r2SCAN run on amorphous ternary oxide containing indium and gallium in a mole ratio of 1 to 2, O atom (bonded to 2 In and 1 Ga; 3.97 Å from the defect) at an O vacancy (charge +2; the missing O was bonded to 2 In and 1 Ga; nearest metals In at 2.1 Å, Ga at 2.2 Å, In at 2.5 Å, In at 2.9 Å and In at 3.1 Å) (remark: such values missed their lab check; a learned potential made the glass; includes a lasting rearrangement of the glass) finished: C_Q (e²qQ/h) of ¹⁷O = 3.66 MHz, quadrupolar asymmetry parameter ηQ = 0.28
PBE0-D3(BJ)//ωB97X-D3(BJ) run on gas-phase protolysis Ti(N(CH3)2)2Cl2 + HI → Ti(N(CH3)2)Cl2I + HN(CH3)2 (remark: the same calculation in ωB97M-V missed its lab check on activation energies) finished: activation enthalpy ΔH‡ at 298 K for the singlet pathway from isolated reactants = -26.4 kJ/mol
ωB97M-V//r2SCAN+rVV10 run on MoCl5 on fluorinated monoclinic HfO2(001) with F_br at 7.6 nm⁻², undissociated, 0.95 molecules/nm² (remark: not checked against measurements; one of several forms of this termination; the surface is metastable, as it has a lower form) finished: energy of adsorption, negative when adsorption is favorable = -1.99 eV
r2SCAN run on an extra Cd atom in amorphous Si3N4, charge 0, mean over cells' lowest sites (remark: a learned potential made the glass; the guest binds to a flaw of the glass in some cells) finished: QB(Cd) = 0.91 e, total magnetisation = 0.0 μB
r2SCAN run on carbon (C) [Fd-3m], sodium interstitial at the 90° Shockley partial, Burgers vector 1/6⟨112⟩, line along ⟨110⟩, glide plane (111), core structure: glide set, with the double-period reconstruction, one defect per 10.1 Å of line finished: distance between Na and its closest neighboring atom at the core, charge 0 = 1.88 angstrom, Löwdin atomic charge of Na at the dislocation core (defect charge state 0) = 0.83 e, Hirshfeld magnetic moment of Na at the dislocation core in charge state 0 = 0.02 μB, distance of the lowest-energy site from the dislocation core centre, charge state 0 = 1.1 angstrom, percentage excess in Voronoi volume, in the pristine core, at its preferred site in charge state 0 = 7.0 %
r2SCAN run on free monolayer of h-BN, recoil ejection of B from the surface, recoil of the topmost B atom (3 B-N bonds to the surface) at 25° to the outward normal, random open azimuth, 4.06 nm² supercell at 0 K finished: mean B–N anchoring bond length, pre-kick = 1.44 angstrom, initial Bader charge of the B recoil atom = 2.22 e, average net atomic charge (Bader) per N atom bonded to it before the recoil is applied = -2.22 e
PBEsol on HSE06 geometries run on zinc-blende gallium arsenide, Co substitutional on Ga, charge -1, spin 3/2, about Td symmetry, nucleus: As with 4 Ga at 2.45 to 2.46 Å, 10.12 Å from the atom with the most spin, mean of 12 alike (remark: the isotropic part lacks core polarization; in a test radical the isotropic part was over 25% off the all-electron value) finished: isotropic part of the ⁷⁵As hyperfine interaction = 3.04 MHz, ⁷⁵As anisotropic hyperfine constant b (A∥ = a + 2b) = 0.38 MHz
r2SCAN run on amorphous form of InGaZnO4, O atom (bonded to 1 In, 1 Ga and 1 Zn; 2.79 Å from the defect) at an O vacancy holding one H (charge -1; as H on metal; the missing O was bonded to 2 In, 1 Ga and 1 Zn; nearest metals In at 1.8 Å, Zn at 1.9 Å, Ga at 2.3 Å, In at 2.6 Å and Zn at 3.0 Å) (remark: not checked against measurements; a learned potential made the glass; it may ionize in a larger cell; metals trap two of the electrons, and in HSE06 such forms are almost never as stable as charge +1; without the cell's charged background, about 0.2 eV higher per unit of positive charge; with the core hole its sign may differ) finished: initial-state contribution to the O 1s binding energy shift from the average over O atoms in the defect-free film = -0.42 eV, O 1s binding energy shift in the initial-state approximation, relative to the same atom without the defect = -0.15 eV
PBEsol ΔSCF on r2SCAN geometries run on rhombohedral LAO, Bi substitutional on Al, charge +2, atom: O with 1 Al at 1.89 Å, 1 Bi at 2.03 Å and 4 La at 2.51 to 3.11 Å, 2.0 Å from the defect (remark: such values missed their lab check) finished: O 1s binding energy shift with respect to the pristine bulk = 0.91 eV
r2SCAN-D4/SMD//B3LYP-D4 run on scission of the boron–oxygen bond of BF2-OSi(OH)3, a cluster model of borosilicate glass, by OH⁻ accompanied by N(CH3)4⁺ in water, 3 additional explicit water molecules, 1 M preassociated etchant, alternative associative pathway, not the lowest path found (remark: this method missed its lab check; rough, as a constrained structure stands in for a saddle) finished: ΔG‡ at 25 °C (maximum rise in G from the reactants or any prior minimum) = 97.0 kJ/mol
HSE06 on r2SCAN geometries run on Si_Ga-doped α-Ga2O3 (R-3c) at 6.25% Ga-site occupancy (2.6×10^21 cm^-3), periodic dopants in the neutral charge state, lattice vectors of the r2SCAN-relaxed undoped host, spin-orbit effects omitted (remark: this method missed its lab check) finished: m_opt,∥c (undoped host, RBA, matched electron concentration) = 0.538 m_0, optical effective mass normal to c of the undoped host at the same electron density in the rigid-band approximation = 0.501 m_0
r2SCAN run on amorphous ternary oxide containing indium and gallium in a mole ratio of 3 to 1, O atom (bonded to 3 In; 3.94 Å from the defect) at an O vacancy (charge +2; the missing O was bonded to 2 In and 1 Ga; nearest metals Ga at 2.3 Å, In at 2.5 Å, In at 2.5 Å, Ga at 2.6 Å and In at 2.9 Å) (remark: not checked against measurements; a learned potential made the glass; without the cell's charged background, about 0.2 eV higher per unit of positive charge; with the core hole its sign may differ) finished: initial-state contribution to the O 1s binding energy shift from the average over O atoms in the defect-free film = -0.10 eV, O 1s binding energy shift in the initial-state approximation, relative to the same atom without the defect = 0.01 eV